Calculated properties

Mo6C2AsP in Amm2, orthorhombic by r2SCAN meta-GGA → P–neighbour distance averaged over the 8 closest atoms 2.534 Å